First-principles data

GeBiSbSe4, freestanding sheet / DFT-PBEsol / electron affinity 4.88 eV
ZnPtCd2 in P4/mmm, No. 123, -3.6% biaxial strain in the (001) plane / DFT-PBE / density of states within about 0.2 eV of the Fermi level 0.350 states/eV per atom